DFT results

Compound, Symmetry, Case, Method, Result
D03 Fe3Ga, #225, "Pd dopant on a Fe site (next to 8 Fe), 1 out of 24", PBEsol+DMFT, maximum long-time d-shell magnetic moment in the paramagnetic phase 2.352 Bohr magnetons; largest instantaneous d-shell moment m_inst 2.632 Bohr magnetons
1T-vanadium disulfide, #164, "Al dopant on a vanadium site, 1 out of 9", PBEsol+DMFT, maximum long-time d-shell magnetic moment in the paramagnetic phase 0.453 Bohr magnetons; largest instantaneous d-shell moment m_inst 1.846 Bohr magnetons
tetragonal NiSnZr4, #124, -, PBEsol+DMFT, maximum long-time d-shell magnetic moment in the paramagnetic phase 0.069 Bohr magnetons; largest instantaneous d-shell moment m_inst 1.062 Bohr magnetons
BaCaRu2O6, Pmn21, -, PBEsol+DMFT, maximum long-time d-shell magnetic moment in the paramagnetic phase 1.156 Bohr magnetons; largest instantaneous d-shell moment m_inst 1.838 Bohr magnetons; m*/m_band 2.404
rhombohedral S8VZr3, #166, "two-dimensional (2D) nanosheet, 1L", PBEsol+DMFT, maximum long-time d-shell magnetic moment in the paramagnetic phase 1.068 Bohr magnetons; largest instantaneous d-shell moment m_inst 1.896 Bohr magnetons; m*/m_band 1.954
tetragonal NiPt2Zn, #123, -, PBEsol+DMFT, maximum long-time d-shell magnetic moment in the paramagnetic phase 0.376 Bohr magnetons; largest instantaneous d-shell moment m_inst 1.036 Bohr magnetons
L12 Cu3Pt, -, "Co dopant on a Pt site, 1 out of 8", PBEsol+DMFT, maximum long-time d-shell magnetic moment in the paramagnetic phase 1.701 Bohr magnetons; largest instantaneous d-shell moment m_inst 1.868 Bohr magnetons
FeNi, -, "slab cut parallel to the (110) plane, roughly 10 Å in thickness, corresponding to a {110} face of the cubic parent", PBEsol+DMFT, maximum long-time d-shell magnetic moment in the paramagnetic phase 2.699 Bohr magnetons; largest instantaneous d-shell moment m_inst 2.859 Bohr magnetons